- capacitor at V = 0 (film: wurtzite Zn0.67Mg0.33O (0001), both electrodes: VN (111) with V termination), 8 cation planes thick, ordered alloy with zigzag chains of the rarer cation, rock-salt VN strained to fit the film, single domain, at the interface that the polarization points toward: r²SCAN+rVV10 (remark: not checked against measurements; an electrode reconstructed; an interface reacted; the film reconstructed here) areal density of contacts from the film's O to the electrode's V 33.0 per nm², shortest length of contacts from the film's O to the electrode's V 1.98 Å, mean length of contacts from the film's O to the electrode's V 2.03 Å, areal density of contacts from the film's Mg to the electrode's V 11.0 per nm², shortest length of contacts from the film's Mg to the electrode's V 2.96 Å, mean length of contacts from the film's Mg to the electrode's V 2.99 Å